Relaxed structures from a DFT study of Al on Zn's site near the interface of amorphous Al2O3 on amorphous InGaZn4O7

They can include metastable forms and reference structures, such as a clean host or a free molecule. Learned potentials proposed many of the starting structures, and made any amorphous part.

A periodic cell (Al53Ga11In11O155Zn43, net moment 1 μB), relaxed in r2SCAN:
273
Lattice="11 0 0 0 11 0 0 0 25.5228" pbc="T T T"
Al 3.61 1.334 0.054
Zn 3.547 4.372 0.071
Zn 0.55 1.315 0.203
O 5.498 3.869 0.174
O 8.557 7.736 0.175
Al 10.662 4.57 0.345
Zn 2.262 6.931 0.342
Zn 10.51 7.898 0.445
Zn 5.066 8.578 0.361
Ga 6.627 0.448 0.507
O 6.99 9.685 0.554
In 7.548 5.806 0.666
O 3.188 8.812 0.776
Zn 8.629 2.25 1.447
O 2.966 5.59 1.462
O 5.972 7.178 1.455
O 3.972 1.853 1.71
O 10.433 1.515 1.843
O 7.756 3.927 2.036
O 10.819 4.464 2.139
O 0.827 7.62 2.1
In 7.718 8.453 2.121
O 6.858 1.212 2.168
In 5.713 3.179 2.272
Zn 4.441 6.471 2.434
Zn 1.302 5.718 2.576
O 8.6 6.577 2.571
Zn 2.353 8.877 2.606
Zn 10.783 10.867 2.823
O 9.513 9.37 2.959
Ga 3.084 0.975 3.091
O 1.746 10.67 3.08
Zn 0.323 2.773 3.162
O 4.793 4.785 3.366
In 8.906 4.788 3.631
Zn 10.462 7.687 3.554
O 3.784 7.915 3.631
O 6.87 9.74 3.553
Al 6.35 0.636 3.821
O 2.156 2.433 3.823
O 4.57 0.162 3.865
O 5.958 2.393 4.275
Zn 5.324 8.864 4.439
O 1.853 5.534 4.47
Ga 8.655 10.048 4.581
O 10.18 3.346 4.713
O 10.262 0.177 4.799
In 3.251 3.939 4.753
Zn 5.735 5.657 4.837
O 0.861 8.391 4.883
O 9.896 6.33 5.028
Zn 2.556 7.365 5.089
O 7.573 0.455 5.207
O 7.568 4.99 5.298
Zn 0.966 10.312 5.308
O 6.323 7.345 5.484
Zn 4.279 0.425 5.785
In 0.295 4.843 5.797
O 8.844 8.68 5.787
Zn 9.526 1.655 5.888
Ga 8.101 6.862 5.882
O 4.68 4.531 6.097
O 2.436 0.213 6.202
In 6.522 3.178 6.163
O 5.171 9.731 6.167
O 1.852 3.62 6.647
In 10.675 7.953 6.638
O 3.255 7.769 6.84
Zn 6.7 10.821 6.906
O 5.411 1.445 7.017
Zn 1.592 1.679 7.034
O 8.222 2.343 7.157
Zn 5.327 8.152 7.238
O 0.706 9.542 7.442
O 0.576 6.192 7.452
Zn 2.729 9.586 7.498
O 10.77 1.528 7.582
O 8.741 6.916 7.705
Zn 4.734 5.07 7.974
O 6.322 4.027 8.189
Zn 2.369 6.78 8.219
O 6.8 9.666 8.442
Zn 9.732 2.873 8.539
Ga 2.011 3.857 8.524
O 5.614 6.752 8.502
Zn 4.272 1.187 8.573
Zn 0.037 10.894 8.648
Zn 7.027 2.334 8.803
Zn 7.343 5.635 8.823
O 2.606 2.138 8.88
O 3.862 10.303 8.909
Zn 10.284 5.722 8.968
O 3.166 5.14 9.121
In 8.374 8.523 9.154
O 8.83 4.474 9.326
O 0.445 4.019 9.436
O 9.536 10.162 9.715
O 2.348 7.767 9.822
O 5.709 1.398 9.935
O 8.597 2.052 10.08
Zn 5.728 10.236 10.079
O 10.431 7.17 10.246
O 1.188 10.991 10.245
O 7.541 7.078 10.405
Zn 5.537 7.272 10.371
In 2.867 9.624 10.695
Ga 8.576 0.387 10.845
In 2.162 1.719 10.973
Ga 1.082 7.285 11.038
Ga 8.445 3.692 11.1
Zn 3.48 5.122 11.219
O 4.784 8.84 11.227
O 6.621 3.915 11.331
Ga 5.427 2.485 11.385
Zn 0.435 4.412 11.392
Zn 10.811 10.01 11.408
O 7.187 10.381 11.372
O 3.725 3.201 11.517
Zn 8.981 6.96 11.732
O 3.502 0.33 11.811
O 9.623 4.954 11.831
O 4.955 6.15 11.932
O 1.718 5.797 12.036
O 1.208 8.826 12.038
O 9.797 0.434 12.207
O 0.742 2.672 12.171
O 9.408 8.653 12.648
Zn 6.481 5.31 12.759
O 8.46 2.653 12.875
Zn 4.748 7.852 12.969
Zn 7.754 9.583 13.031
O 5.647 1.636 13.122
Ga 10.192 2.003 13.141
Al 4.135 0.542 13.414
O 8.006 6.24 13.601
Zn 0.022 8.592 13.683
Zn 9.673 5.295 13.785
O 3.022 7.54 13.869
Zn 4.313 3.276 14.037
Al 2.011 6.083 14.013
Ga 7.119 2.434 14.107
Zn 1.585 2.689 14.143
O 6.343 8.324 14.102
O 2.726 4.438 14.217
O 0.225 6.676 14.22
O 3.207 1.67 14.292
O 6.187 4.083 14.322
O 4.234 9.989 14.324
O 0.208 1.262 14.431
O 10.52 3.736 14.385
O 7.212 10.638 14.606
O 1.244 9.629 14.829
Al 2.865 8.926 14.935
Al 7.574 7.314 14.965
Al 5.789 9.761 15.25
Al 0.371 -0.001 15.554
O 7.799 1.894 15.758
O 9.046 7.825 15.838
Al 8.132 0.186 15.973
Al 5.893 4.778 16.046
O 4.346 5.699 16.003
O 1.825 6.016 15.981
Al 0.186 6.713 16.048
O 9.716 10.423 15.954
O 4.588 3.252 16.141
Al 10.752 3.771 16.105
Al 2.963 4.439 16.134
O 1.49 3.259 16.25
O 6.827 6.372 16.231
O 5.32 0.161 16.547
O 10.101 5.419 16.581
O 3.187 8.422 16.585
O 6.357 8.898 16.698
O 7.389 4.153 16.974
Al 9.729 8.966 16.967
O 0.908 0.526 17.064
Al 4.828 1.786 17.089
O 0.331 8.194 17.064
O 9.847 2.858 17.239
Al 3.502 6.494 17.398
Al 1.61 1.998 17.521
Al 7.953 2.532 17.522
Al 8.533 5.378 17.525
O 7.73 0.016 17.719
Al 6.413 7.459 17.795
Al 1.923 8.657 17.824
O 3.279 1.538 17.931
O 3.062 4.725 17.923
Al 6.071 10.246 17.971
O 6.154 2.33 18.196
O 5.014 6.558 18.433
O 7.773 6.602 18.57
O 2.412 7.197 18.622
O 9.47 9.427 18.668
O 2.211 10.034 18.843
O 1.085 2.934 18.921
O 8.773 1.902 19.096
Al 10.188 3.072 19.098
O 9.161 4.574 19.081
O 5.978 8.822 19.079
Al 8.929 0.139 19.238
Al 3.316 0.349 19.248
O 5.076 0.131 19.32
Al 2.498 4.178 19.476
Al 5.728 3.087 19.713
O 6.441 4.682 20.047
O 3.928 3.093 20.101
O 1.123 5.286 20.066
Al 8.174 5.614 20.145
Al 5.179 5.922 20.074
Al 9.99 8.495 20.063
O 0.718 8.405 20.151
O 10.661 0.251 20.267
Al 2.011 6.954 20.33
Al 1.17 10.14 20.422
O 9.336 6.979 20.467
O 3.558 5.567 20.634
Al 5.03 8.636 20.567
O 7.745 10.806 20.559
O 2.436 0.422 20.792
Al 6.09 0.336 20.851
O 10.518 3.026 20.942
O 3.299 8.327 20.978
O 5.895 2.059 21.144
O 5.842 7.147 21.187
Al 0.559 4.357 21.424
O 9.503 9.178 21.644
Al 10.727 1.427 21.675
O 5.288 9.98 21.659
Al 4.247 2.619 21.845
O 8.355 5.531 22.02
O 2.172 3.753 22.054
O 1.818 6.626 22.141
Al 9.018 7.281 22.188
Al 8.392 10.48 22.23
O 0.938 10.06 22.36
O 9.221 1.124 22.54
Al 3.271 5.321 22.511
Al 2.338 0.311 22.584
Al 2.96 8.058 22.747
O 3.949 1.14 22.779
O 4.7 4.069 22.816
O 1.053 1.606 22.942
O 6.826 0.308 23.014
O 10.774 4.805 22.967
O 7.62 7.913 23.007
Al 5.957 7.202 23.079
O 4.193 6.813 23.16
Al 8.94 4.567 23.338
O 10.422 7.482 23.277
O 7.536 3.364 23.408
Al 10.604 9.3 23.374
Al 5.057 10.551 23.388
O 3.243 9.835 23.488
Al 7.884 1.646 23.573
Al 0.802 6.345 23.661
Al 1.631 3.253 23.782
O 8.951 9.933 23.897
Al 6.021 4.202 24.007
O 2.27 5.081 24.102
O 5.732 8.844 24.084
O 6.511 5.867 24.216
O 1.922 7.854 24.223
Al 7.696 8.861 24.549
O 3.003 2.723 24.777
Al 2.107 9.556 25.012
O 5.031 0.391 25.091
O 0.376 3.146 25.111
O 9.06 4.734 25.117
O 0.285 9.532 25.086
O 7.978 1.467 25.307
O 0.336 6.136 25.437
O 2.17 0.302 25.52

A periodic cell (Al53Ga11In11O155Zn43, charge +1), relaxed in r2SCAN:
273
Lattice="11 0 0 0 11 0 0 0 25.5228" pbc="T T T"
O 2.182 0.293 0.049
Al 3.616 1.33 0.07
Zn 3.57 4.343 0.092
Zn 0.557 1.311 0.19
O 5.519 3.866 0.191
Zn 2.369 6.857 0.219
O 8.573 7.746 0.189
Al 10.673 4.581 0.349
Zn 5.081 8.592 0.362
Ga 6.642 0.457 0.506
Zn 10.541 7.907 0.452
O 6.996 9.693 0.559
In 7.562 5.826 0.662
O 3.197 8.781 0.767
Zn 8.646 2.262 1.442
O 2.98 5.591 1.464
O 5.986 7.184 1.465
O 3.976 1.867 1.724
O 10.45 1.532 1.856
O 7.779 3.933 2.053
O 10.825 4.48 2.148
O 0.794 7.646 2.131
In 7.727 8.468 2.121
O 6.865 1.218 2.173
In 5.733 3.18 2.275
Zn 4.449 6.483 2.431
Zn 1.301 5.768 2.538
O 8.608 6.598 2.599
Zn 2.345 8.87 2.575
Zn 10.791 10.875 2.822
O 9.509 9.398 2.96
Ga 3.084 0.974 3.09
O 1.75 10.667 3.092
Zn 0.335 2.793 3.158
O 4.802 4.791 3.364
In 8.918 4.803 3.638
Zn 10.438 7.703 3.572
O 3.78 7.92 3.628
O 6.863 9.744 3.556
Al 6.346 0.637 3.823
O 2.163 2.441 3.828
O 4.566 0.171 3.874
O 5.957 2.399 4.277
O 1.86 5.539 4.445
Zn 5.324 8.86 4.438
Ga 8.651 10.061 4.577
O 10.203 3.366 4.722
In 3.257 3.952 4.729
O 10.263 0.191 4.804
Zn 5.737 5.655 4.841
O 0.844 8.384 4.907
O 9.902 6.315 5.044
Zn 2.55 7.384 5.08
O 7.569 0.459 5.212
O 7.57 4.991 5.301
Zn 0.957 10.305 5.313
O 6.319 7.34 5.489
O 8.852 8.667 5.749
Zn 4.271 0.41 5.794
In 0.318 4.862 5.779
Zn 9.528 1.651 5.901
Ga 8.096 6.865 5.888
O 4.666 4.526 6.089
O 2.426 0.212 6.204
In 6.52 3.173 6.163
O 5.172 9.724 6.163
O 1.837 3.627 6.636
In 10.658 7.95 6.658
O 3.246 7.772 6.834
Zn 6.694 10.818 6.909
O 5.405 1.441 7.013
Zn 1.593 1.678 7.036
O 8.226 2.353 7.154
Zn 5.33 8.162 7.253
O 0.57 6.18 7.444
O 0.689 9.545 7.444
Zn 2.71 9.58 7.513
O 10.77 1.537 7.582
O 8.757 6.947 7.703
Zn 4.729 5.068 7.971
O 6.318 4.029 8.174
Zn 2.369 6.779 8.212
O 6.794 9.648 8.432
Ga 2.004 3.857 8.519
O 5.611 6.747 8.499
Zn 4.273 1.188 8.579
Zn 9.735 2.87 8.555
Zn 0.039 10.903 8.654
Zn 7.029 2.347 8.809
Zn 7.333 5.636 8.838
O 2.6 2.138 8.858
O 3.857 10.303 8.903
Zn 10.275 5.725 8.979
O 3.156 5.144 9.102
In 8.37 8.533 9.196
O 8.822 4.476 9.317
O 0.434 4.021 9.421
O 9.536 10.176 9.704
O 2.321 7.786 9.798
O 5.715 1.396 9.931
O 8.592 2.057 10.079
Zn 5.721 10.233 10.077
O 10.415 7.188 10.233
O 1.189 10.998 10.243
O 7.535 7.065 10.405
Zn 5.53 7.266 10.373
In 2.864 9.625 10.699
Ga 8.573 0.392 10.845
In 2.164 1.72 10.972
Ga 1.07 7.296 11.028
Ga 8.44 3.694 11.108
Zn 3.473 5.122 11.234
O 4.779 8.836 11.22
O 6.614 3.923 11.317
O 7.203 10.345 11.344
Ga 5.423 2.489 11.381
Zn 0.433 4.413 11.39
Zn 10.81 10.023 11.42
O 3.717 3.201 11.466
Zn 8.974 6.96 11.746
O 3.514 0.332 11.798
O 9.622 4.959 11.822
O 4.95 6.151 11.93
O 1.711 5.804 12.013
O 1.208 8.833 12.03
O 9.79 0.445 12.205
O 0.739 2.675 12.157
O 9.413 8.662 12.634
Zn 6.475 5.31 12.763
O 8.457 2.66 12.868
Zn 4.751 7.854 12.974
Zn 7.756 9.585 13.033
O 5.652 1.638 13.109
Ga 10.192 2.013 13.144
Al 4.142 0.541 13.406
O 8.008 6.243 13.593
Zn 0.02 8.593 13.684
Zn 9.673 5.292 13.786
O 3.02 7.542 13.861
Al 2.009 6.087 14.016
Ga 7.12 2.435 14.107
Zn 1.588 2.691 14.142
Zn 4.321 3.274 14.067
O 6.35 8.328 14.097
O 2.729 4.44 14.203
O 0.22 6.676 14.205
O 3.211 1.673 14.274
O 6.189 4.085 14.323
O 4.237 9.989 14.318
O 0.22 1.256 14.415
O 10.516 3.728 14.379
O 7.213 10.646 14.599
O 1.245 9.627 14.823
Al 2.867 8.925 14.933
Al 7.579 7.316 14.966
Al 5.792 9.767 15.25
Al 0.373 -0.001 15.548
O 7.803 1.899 15.754
O 9.061 7.823 15.828
O 9.717 10.424 15.947
Al 8.134 0.19 15.97
O 4.345 5.703 16.001
O 1.814 6.014 15.965
Al 0.175 6.719 16.039
O 4.59 3.254 16.145
Al 10.752 3.77 16.102
Al 2.956 4.45 16.133
Al 5.896 4.783 16.052
O 1.492 3.26 16.243
O 6.827 6.377 16.227
O 5.324 0.163 16.544
O 10.099 5.416 16.572
O 3.191 8.42 16.583
O 6.372 8.903 16.696
O 7.391 4.155 16.978
Al 9.733 8.969 16.966
O 0.913 0.528 17.056
Al 4.832 1.788 17.095
O 0.334 8.195 17.061
O 9.85 2.858 17.24
Al 3.515 6.5 17.405
Al 1.612 1.999 17.517
Al 7.956 2.532 17.525
Al 8.542 5.374 17.53
O 7.735 0.028 17.718
Al 6.423 7.462 17.796
Al 1.925 8.657 17.822
O 3.281 1.542 17.932
O 3.062 4.734 17.92
Al 6.077 10.249 17.969
O 6.157 2.334 18.201
O 5.025 6.558 18.436
O 7.783 6.604 18.568
O 2.419 7.201 18.624
O 9.473 9.432 18.667
O 2.21 10.037 18.841
O 1.09 2.937 18.917
O 8.778 1.907 19.101
Al 10.195 3.073 19.101
O 9.171 4.577 19.085
O 5.984 8.826 19.079
Al 8.935 0.144 19.24
Al 3.316 0.35 19.245
O 5.077 0.132 19.315
Al 2.499 4.177 19.468
Al 5.732 3.096 19.716
O 3.93 3.104 20.108
O 6.449 4.689 20.055
O 1.134 5.284 20.071
Al 8.182 5.616 20.147
Al 5.186 5.93 20.081
Al 9.993 8.5 20.063
O 0.721 8.405 20.155
O 10.666 0.252 20.271
Al 2.016 6.954 20.331
Al 1.174 10.141 20.421
O 9.337 6.984 20.471
O 3.567 5.578 20.646
Al 5.036 8.646 20.569
O 7.748 10.814 20.562
Al 6.091 0.343 20.838
O 2.441 0.426 20.793
O 10.531 3.028 20.949
O 3.303 8.337 20.979
O 5.898 2.063 21.147
O 5.844 7.158 21.198
Al 0.569 4.36 21.432
O 9.504 9.182 21.648
Al 10.736 1.428 21.679
O 5.295 9.991 21.662
Al 4.256 2.626 21.85
O 8.361 5.535 22.027
O 2.178 3.763 22.079
O 1.82 6.625 22.145
Al 9.018 7.288 22.189
Al 8.395 10.489 22.233
O 0.946 10.062 22.362
O 9.229 1.13 22.545
Al 3.279 5.331 22.517
Al 2.346 0.314 22.582
Al 2.959 8.073 22.741
O 3.955 1.148 22.787
O 4.707 4.074 22.831
O 6.834 0.316 23.033
O 1.06 1.605 22.959
O 10.784 4.809 22.979
O 7.625 7.911 23.021
Al 5.958 7.213 23.087
O 4.192 6.83 23.177
Al 8.949 4.573 23.343
O 10.417 7.49 23.287
O 7.547 3.371 23.423
Al 10.608 9.308 23.375
Al 5.066 10.565 23.389
O 3.248 9.848 23.5
Al 7.895 1.652 23.578
Al 0.789 6.355 23.654
Al 1.637 3.253 23.793
O 8.958 9.941 23.901
Al 6.032 4.207 24.014
O 2.293 5.099 24.127
O 5.741 8.856 24.088
O 6.507 5.876 24.234
O 1.91 7.873 24.209
Al 7.707 8.867 24.552
O 3.002 2.716 24.792
Al 2.113 9.557 25.019
O 5.04 0.397 25.105
O 0.382 3.151 25.126
O 9.069 4.746 25.127
O 0.29 9.551 25.092
O 7.998 1.474 25.315
O 0.359 6.144 25.447

A periodic cell (Al53Ga11In11O155Zn43, charge +1), relaxed in HSE06:
273
Lattice="11 0 0 0 11 0 0 0 25.5228" pbc="T T T"
O 2.179 0.285 0.016
Al 3.615 1.317 0.045
Zn 3.575 4.319 0.092
Zn 0.56 1.316 0.172
O 5.52 3.85 0.184
Zn 2.39 6.837 0.163
O 8.576 7.753 0.187
Al 10.68 4.588 0.326
Zn 5.083 8.591 0.345
Zn 10.551 7.906 0.439
Ga 6.637 0.449 0.49
O 6.995 9.688 0.545
In 7.574 5.839 0.655
O 3.19 8.767 0.734
Zn 8.646 2.249 1.427
O 2.986 5.596 1.441
O 5.985 7.187 1.448
O 3.978 1.855 1.698
O 10.458 1.529 1.846
O 7.787 3.921 2.047
O 10.835 4.487 2.121
O 0.779 7.647 2.136
In 7.725 8.467 2.104
O 6.855 1.209 2.156
In 5.747 3.172 2.264
Zn 4.45 6.479 2.416
Zn 1.308 5.776 2.509
Zn 2.345 8.872 2.542
O 8.559 6.581 2.581
Zn 10.795 10.878 2.828
O 9.496 9.4 2.953
Ga 3.084 0.98 3.069
Zn 0.336 2.81 3.138
O 1.759 10.674 3.062
O 4.803 4.779 3.346
O 6.858 9.738 3.534
In 8.907 4.805 3.626
Zn 10.444 7.726 3.584
O 3.775 7.919 3.615
Al 6.343 0.642 3.813
O 2.178 2.458 3.805
O 4.565 0.201 3.872
O 6 2.408 4.26
O 1.86 5.54 4.434
Zn 5.333 8.848 4.427
Ga 8.637 10.054 4.563
O 10.205 3.387 4.705
In 3.253 3.968 4.704
O 10.247 0.186 4.8
Zn 5.75 5.621 4.834
O 0.836 8.388 4.924
O 9.897 6.31 5.021
Zn 2.545 7.398 5.069
O 7.555 0.438 5.202
O 7.58 4.985 5.297
Zn 0.922 10.302 5.354
O 6.312 7.32 5.478
O 8.854 8.65 5.718
Zn 4.244 0.383 5.786
In 0.32 4.872 5.756
Zn 9.521 1.65 5.904
Ga 8.091 6.86 5.869
O 4.655 4.503 6.07
O 2.402 0.21 6.22
In 6.51 3.152 6.161
O 5.159 9.707 6.151
O 1.811 3.636 6.641
In 10.64 7.936 6.653
O 3.221 7.767 6.84
Zn 6.658 10.819 6.899
O 5.375 1.437 6.999
Zn 1.582 1.69 7.048
O 8.206 2.338 7.15
Zn 5.296 8.134 7.23
O 0.54 6.174 7.431
O 0.657 9.528 7.446
Zn 2.686 9.576 7.526
O 10.756 1.525 7.587
O 8.743 6.968 7.689
Zn 4.725 5.067 7.956
O 6.315 4.032 8.151
Zn 2.338 6.777 8.221
O 6.781 9.676 8.442
Ga 1.988 3.859 8.522
O 5.611 6.744 8.499
Zn 4.26 1.188 8.583
Zn 9.719 2.855 8.566
Zn 0.023 10.888 8.664
Zn 7.017 2.366 8.822
Zn 7.335 5.636 8.824
O 2.583 2.143 8.867
O 3.832 10.308 8.91
Zn 10.274 5.716 8.999
O 3.147 5.141 9.082
In 8.331 8.543 9.166
O 8.81 4.469 9.326
O 0.427 4.023 9.433
O 9.514 10.154 9.706
O 2.315 7.79 9.805
O 5.7 1.407 9.934
O 8.579 2.053 10.09
Zn 5.715 10.247 10.097
O 1.186 10.989 10.246
O 10.444 7.153 10.267
O 7.545 7.084 10.392
Zn 5.534 7.263 10.378
In 2.859 9.624 10.701
Ga 8.573 0.385 10.847
In 2.157 1.706 10.977
Ga 8.434 3.685 11.121
Ga 1.091 7.285 11.052
O 4.769 8.835 11.216
O 6.612 3.901 11.343
Zn 3.479 5.108 11.254
Ga 5.412 2.477 11.398
Zn 0.426 4.407 11.41
Zn 10.8 9.995 11.414
O 7.195 10.37 11.368
O 3.709 3.186 11.455
Zn 8.98 6.966 11.739
O 3.501 0.326 11.809
O 9.611 4.943 11.838
O 4.958 6.149 11.935
O 1.721 5.792 12.03
O 1.215 8.828 12.038
O 9.803 0.443 12.186
O 0.741 2.661 12.16
O 9.421 8.663 12.644
Zn 6.472 5.297 12.785
O 8.462 2.643 12.89
Zn 4.744 7.858 12.976
Zn 7.76 9.586 13.043
O 5.639 1.637 13.127
Ga 10.196 1.994 13.143
Al 4.129 0.537 13.416
O 8.004 6.246 13.606
Zn 0.032 8.583 13.696
Zn 9.672 5.293 13.801
O 3.02 7.542 13.881
Al 2.02 6.083 14.046
Ga 7.122 2.423 14.123
Zn 4.319 3.255 14.111
O 6.349 8.332 14.102
Zn 1.577 2.691 14.159
O 2.734 4.437 14.226
O 0.233 6.672 14.23
O 3.197 1.667 14.276
O 6.189 4.069 14.343
O 4.233 9.99 14.335
O 0.203 1.253 14.431
O 10.533 3.734 14.392
O 7.216 10.643 14.616
O 1.245 9.632 14.842
Al 7.567 7.316 14.977
Al 2.863 8.926 14.952
Al 5.793 9.765 15.258
Al 0.37 0.002 15.566
O 7.8 1.889 15.773
O 9.04 7.828 15.842
Al 8.128 0.181 15.992
O 4.343 5.688 16.017
O 1.824 6.01 15.988
O 9.716 10.423 15.966
Al 10.76 3.775 16.111
Al 5.895 4.776 16.066
Al 0.189 6.711 16.057
O 4.593 3.242 16.17
Al 2.96 4.442 16.152
O 6.808 6.374 16.229
O 1.495 3.261 16.259
O 5.33 0.161 16.557
O 10.103 5.42 16.582
O 3.18 8.412 16.596
O 6.356 8.894 16.701
O 7.394 4.156 16.982
Al 9.728 8.963 16.971
O 0.912 0.54 17.066
Al 4.841 1.778 17.122
O 0.328 8.188 17.068
O 9.849 2.879 17.248
Al 3.508 6.492 17.412
Al 1.617 2.002 17.531
Al 7.962 2.538 17.531
Al 8.552 5.36 17.544
O 7.732 0.004 17.732
Al 6.417 7.451 17.796
Al 1.917 8.646 17.832
O 3.283 1.533 17.945
O 3.065 4.727 17.935
Al 6.077 10.236 17.974
O 6.166 2.335 18.216
O 5.016 6.561 18.444
O 7.776 6.588 18.565
O 2.409 7.189 18.626
O 9.48 9.427 18.672
O 2.203 10.028 18.843
O 1.091 2.937 18.927
O 8.791 1.894 19.087
Al 10.198 3.069 19.105
O 9.167 4.569 19.099
O 5.988 8.816 19.082
Al 8.935 0.134 19.241
Al 3.315 0.333 19.247
O 5.076 0.122 19.315
Al 2.503 4.175 19.481
Al 5.731 3.096 19.726
O 3.934 3.103 20.117
O 6.443 4.689 20.06
O 1.136 5.276 20.075
Al 8.174 5.615 20.147
Al 5.183 5.928 20.083
Al 9.995 8.499 20.067
O 0.721 8.4 20.159
O 10.662 0.245 20.273
Al 2.019 6.944 20.331
Al 1.169 10.138 20.422
O 9.32 6.99 20.465
O 3.567 5.57 20.648
Al 5.042 8.638 20.567
O 7.75 10.814 20.563
Al 6.093 0.339 20.837
O 2.438 0.415 20.789
O 10.533 3.019 20.949
O 3.311 8.323 20.97
O 5.896 2.057 21.148
O 5.843 7.152 21.2
Al 0.57 4.35 21.43
O 9.5 9.179 21.647
Al 10.739 1.418 21.676
O 5.296 9.987 21.654
Al 4.259 2.62 21.853
O 8.365 5.533 22.021
O 2.178 3.762 22.076
O 1.826 6.615 22.136
Al 9.013 7.286 22.183
Al 8.399 10.491 22.228
O 0.938 10.07 22.358
O 9.232 1.127 22.544
Al 3.278 5.324 22.514
Al 2.344 0.311 22.575
Al 2.966 8.064 22.725
O 3.951 1.142 22.782
O 4.708 4.065 22.837
O 1.061 1.606 22.948
O 6.835 0.314 23.019
O 10.783 4.807 22.97
O 7.627 7.897 23.025
Al 5.96 7.206 23.085
O 4.193 6.822 23.176
Al 8.948 4.577 23.339
O 10.416 7.485 23.27
O 7.553 3.37 23.423
Al 10.606 9.301 23.362
Al 5.064 10.555 23.377
O 3.249 9.84 23.478
Al 7.893 1.649 23.567
Al 0.785 6.353 23.633
Al 1.637 3.254 23.782
O 8.956 9.936 23.891
Al 6.036 4.202 24.015
O 2.297 5.098 24.121
O 5.743 8.852 24.072
O 6.507 5.869 24.238
O 1.903 7.875 24.176
Al 7.709 8.863 24.544
O 2.989 2.706 24.788
Al 2.108 9.549 24.99
O 5.039 0.385 25.089
O 0.379 3.154 25.107
O 9.072 4.758 25.118
O 0.29 9.543 25.073
O 7.988 1.466 25.301
O 0.366 6.148 25.427
